Computed values

* ordered In0.125Al0.875N (space group Cm), Co_i defect, chemically ordered alloy: r2SCAN closest cobalt–nitrogen distance, charge state +3 1.95 Å, closest cobalt–nitrogen distance, charge state +2 1.95 Å, closest cobalt–nitrogen distance, charge state +1 2.09 Å, closest cobalt–nitrogen distance, charge state 0 1.86 Å, closest cobalt–nitrogen distance, charge state -1 1.95 Å